Simulation summary

Within GGA-PBEsol, Cs2TlAs (space group P21/m) (remark: without LO-TO splitting) is found to have a highest zone-center phonon frequency of 126 cm⁻¹.